compound  symmetry  theory  formation enthalpy [eV/atom]
Mg2Mo3F15  P2/m  r²SCAN  -2.96